Computed values

According to ωB97M-V/SMD//B3LYP-D4 with no outer waters, the [Au(NH3)3(H2O)]3+ cation in aqueous media (square planar, singlet) has a lowest Wiberg bond order from Au to ammonia of 0.44, a highest Wiberg bond order from Au to ammonia of 0.53 and a Wiberg bond order from Au to water of 0.31.